Computed values

Co<sub>3</sub>SiGe<sub>2</sub> (space group P-3m1) by MS2 (remark: doubtful: it includes the strain energy of another functional's geometry) => ΔH<sub>f</sub> -0.22 eV per atom
LaRuFeSi<sub>2</sub> (space group I-4m2) by MACE-MPA-0 (machine-learned potential) => ΔH<sub>f</sub> -0.74 eV per atom
Rb2SrSnTe4 (space group I-42m) by DFT-r2SCAN => ΔH<sub>f</sub> -1.12 eV per atom
Na<sub>4</sub>AgI<sub>5</sub> (space group R-3m) by PET-OMat-S (machine-learned potential) => ΔH<sub>f</sub> -1.15 eV per atom
Cu<sub>2</sub>I<sub>4</sub>BrCl (space group Pm) by rSCAN (remark: doubtful: it includes the strain energy of another functional's geometry) => ΔH<sub>f</sub> -0.37 eV per atom
ZrTi<sub>3</sub>Au<sub>4</sub>In<sub>8</sub> (space group I4/mmm) by SOGGA => ΔH<sub>f</sub> -0.32 eV per atom
TaAlSi (space group P3<sub>2</sub>12) by PET-OMAD-S (machine-learned potential) => ΔH<sub>f</sub> -0.41 eV per atom
InGa3Se4 (space group Cm) by SevenNet-l3i5+D3(BJ) (machine-learned potential) => ΔH<sub>f</sub> -0.53 eV per atom
AlNiIrY₂ (space group Imm2) by DFT-PBEsol => ΔH<sub>f</sub> -0.72 eV per atom
RuRhPt<sub>2</sub>Al<sub>4</sub> (space group P4mm) by DFT-r2SCAN => ΔH<sub>f</sub> -1.01 eV per atom
RuSn<sub>4</sub> (space group Ccce) by optB86b-vdW (remark: doubtful: it includes the strain energy of another functional's geometry) => ΔH<sub>f</sub> -0.09 eV per atom
Zr2Sb (space group I4/mmm) by DFT-PBEsol => ΔH<sub>f</sub> -0.72 eV per atom
SrPbSe2 (space group P4/mmm) by DFT-HSE06 => ΔH<sub>f</sub> -1.45 eV per atom
InNiRbCl₆ (space group P312) by MACE-MPA-0 (machine-learned potential) => ΔH<sub>f</sub> -1.29 eV per atom
Al<sub>8</sub>Si (space group I4/mmm) by DFT-r2SCAN => ΔH<sub>f</sub> 0.06 eV per atom
Sn4PtS5Se5 (space group Cm) by rSCAN (remark: doubtful: it includes the strain energy of another functional's geometry) => ΔH<sub>f</sub> -0.46 eV per atom
SnSiO<sub>4</sub> (space group P6<sub>3</sub>mc) by DFT-PBEsol => ΔH<sub>f</sub> -2.04 eV per atom
Hf3VCo4Si4 (space group Pm) by DFT-r2SCAN => ΔH<sub>f</sub> -0.74 eV per atom
HfCoSi (space group I4/mmm) by DFT-PBEsol => ΔH<sub>f</sub> -0.85 eV per atom
Sc<sub>4</sub>SnSe<sub>2</sub>S (space group Imma) by DFT-HSE06 => ΔH<sub>f</sub> -1.51 eV per atom
FeCoPd<sub>2</sub>AsP (space group I2<sub>1</sub>2<sub>1</sub>2<sub>1</sub>) by DFT-PBEsol => ΔH<sub>f</sub> -0.49 eV per atom
Mg2Zn3O5 (space group C2) by SCAN+rVV10 => ΔH<sub>f</sub> -2.19 eV per atom
Cr5Al (space group Cmmm) by SevenNet-l3i5 (machine-learned potential) => ΔH<sub>f</sub> -0.01 eV per atom
Ti<sub>4</sub>GeN<sub>3</sub> (space group P6<sub>3</sub>/mmc) by DFT (LDA) (remark: doubtful: it includes the strain energy of another functional's geometry) => ΔH<sub>f</sub> -1.83 eV per atom
Hf<sub>2</sub>ZrTiPd<sub>4</sub>Ge<sub>8</sub> (space group I4mm) by DFT-PBEsol => ΔH<sub>f</sub> -0.60 eV per atom
Hf<sub>2</sub>InC (hafnium indium carbide) (space group R3m) by r2SCAN+SOC (remark: doubtful: it includes the strain energy of another functional's geometry) => ΔH<sub>f</sub> -0.82 eV per atom
WO3 (space group P63/mcm) by SCAN+rVV10 (remark: doubtful: it includes the strain energy of another functional's geometry) => ΔH<sub>f</sub> -2.28 eV per atom [observed: WO3 (yellow, P21/c): formation enthalpy -840 kJ/mol (298 K)]
Cu<sub>4</sub>P<sub>4</sub>As<sub>7</sub>N (space group P1) by DFT-PBEsol => ΔH<sub>f</sub> 0.11 eV per atom
Ta<sub>3</sub>SiGe<sub>4</sub> (space group P-43m) by vdW-DF => ΔH<sub>f</sub> 0.83 eV per atom
Fe<sub>5</sub>Sn (space group P-3m1) by DFT-r2SCAN => ΔH<sub>f</sub> 0.05 eV per atom
IrSnSe<sub>4</sub> (space group C2/m), freestanding sheet, 1 layer by r2SCAN+D3(BJ)-ATM => ΔH<sub>f</sub> -0.29 eV per atom
MgScNi (space group Cmcm) by mBEEF (remark: doubtful: it includes the strain energy of another functional's geometry) => ΔH<sub>f</sub> -0.35 eV per atom